Calculated properties

## ScV2Ga4 in I4/mmm
HSE12s results
DOS near EF (about ±0.4 eV): 0.379 states/eV per atom

## WPt3 in Pmmn
MS-PBEl results
computed band-gap energy: 0.00 eV